DFT results

Within PBEsol on HSE06 geometries, Ta_{i} in silicon (charge 0, spin 1/2, about C3v symmetry, nucleus: Si with 4 Si at 2.35 to 2.36 Å, 6.09 Å from the atom with the most spin, mean of 6 alike) (remark: sensitive to the k-mesh) is found to have a ∫(ρ↑ − ρ↓) dV over the atom's Voronoi cell of 0.006 electrons.

Within DD-PBE0 on HSE06 geometries, a B_{Si}-V_{N} pair in sinoite (disilicon dinitride oxide) (charge -1, spin 1/2, about C1 symmetry, nucleus: Si with 1 O at 1.65 Å, 2 N at 1.74 to 1.77 Å and 1 Si at 2.48 Å, 3.43 Å from the atom with the most spin) (remark: this charge is never the stable one) is found to have a ∫(ρ↑ − ρ↓) dV over the atom's Voronoi cell of 0.172 electrons.

Within r²SCAN on HSE06 geometries, V_{Sn} in rutile tin dioxide (charge -3, spin 1/2, about C1 symmetry, nucleus: Sn with 6 O at 2.06 to 2.07 Å, 3.56 Å from the atom with the most spin) is found to have a ∫(ρ↑ − ρ↓) dV over the atom's Voronoi cell of -0.001 electrons.

N_{i} in sapphire (alumina) (charge +1, spin 1, about C1 symmetry, nucleus: Al with 5 O at 1.78 to 2.00 Å and 1 N at 1.90 Å, 1.9 Å from the atom with the most spin) was studied in DD-PBE0 on HSE06 geometries (remark: a lower, rearranged state exists; the ground state is unsure), where its ∫(ρ↑ − ρ↓) dV over the atom's Voronoi cell equals 0.031 electrons.

Within HSE, a F_{i}-H_{i} pair in baddeleyite-type hafnium oxide (charge +1, spin 1/2, about C1 symmetry, nucleus: Hf with 7 O at 2.07 to 2.20 Å, 2.17 Å from the atom with the most spin) is found to have a ∫(ρ↑ − ρ↓) dV over the atom's Voronoi cell of -0.016 electrons, an atomic s spin population ρs (PAW sphere) of -0.001 electrons, a p-orbital spin population in the atom's PAW sphere of -0.001 electrons and a d-orbital spin population in the atom's PAW sphere of -0.015 electrons.

Within HSE, a Mg_{Si}-V_{C} pair in 4H-silicon carbide (4H polytype, charge +1, spin 1/2, on the hexagonal site of Si and the quasi-cubic site of C, about C1 symmetry, nucleus: Si with 4 C at 1.86 to 1.89 Å, 1.86 Å from the atom with the most spin) is found to have a ∫(ρ↑ − ρ↓) dV over the atom's Voronoi cell of 0.001 electrons, an atomic s spin population ρs (PAW sphere) of -0.003 electrons, a p-orbital spin population in the atom's PAW sphere of -0.008 electrons and a d-orbital spin population in the atom's PAW sphere of 0.008 electrons.

A F_{O}-V_{In} pair in cubic indium oxide (charge -1, spin 1/2, on the In site with 6 O at a mean 2.19 Å, about C1 symmetry, nucleus: In with 6 O at 2.11 to 2.27 Å, 2.27 Å from the atom with the most spin) was studied in HSE (remark: this charge is never the stable one), where its ∫(ρ↑ − ρ↓) dV over the atom's Voronoi cell equals -0.006 electrons, its atomic s spin population ρs (PAW sphere) equals -0.003 electrons, its p-orbital spin population in the atom's PAW sphere equals -0.005 electrons and its d-orbital spin population in the atom's PAW sphere equals -0.001 electrons.

Within DD-PBE0 on HSE06 geometries, Cr on Si's site in beta-Si3N4 (P63/m) (charge -2, spin 2, about Cs symmetry, nucleus: Si with 4 N at 1.66 to 1.75 Å, 3.01 Å from the atom with the most spin, mean of 2 alike) is found to have a ∫(ρ↑ − ρ↓) dV over the atom's Voronoi cell of 0.011 electrons.

Within r²SCAN on HSE06 geometries, V_{Ti} in rutile (titanium dioxide) (charge -1, spin 1/2, about C1 symmetry, nucleus: O with 3 Ti at 1.89 to 2.03 Å, 2.46 Å from the atom with the most spin) (remark: this charge is never the stable one; the state is in doubt) is found to have a ∫(ρ↑ − ρ↓) dV over the atom's Voronoi cell of 0.038 electrons.

P_{Si} in hafnium silicate (I41/amd) (charge -2, spin 1/2, about C1 symmetry, nucleus: Si with 4 O at 1.66 to 1.75 Å and 1 P at 2.44 Å, 2.44 Å from the atom with the most spin) was studied in DD-PBE0 on HSE06 geometries (remark: this charge is never the stable one), where its ∫(ρ↑ − ρ↓) dV over the atom's Voronoi cell equals 0.040 electrons.

Within HSE, P_{Si} in α-quartz silica (charge 0, spin 1/2, about C2 symmetry, nucleus: Si with 4 O at 1.60 to 1.62 Å, 4.5 Å from the atom with the most spin, mean of 2 alike) (remark: this charge is never the stable one) is found to have a ∫(ρ↑ − ρ↓) dV over the atom's Voronoi cell of 0.000 electrons.

Si_{N} in aluminum nitride (charge 0, spin 1/2, about C1 symmetry, nucleus: Si with 4 Al at 2.22 to 2.27 Å, part of the defect and with the most spin) was studied in DD-PBE0 on HSE06 geometries, where its ∫(ρ↑ − ρ↓) dV over the atom's Voronoi cell equals 0.466 electrons.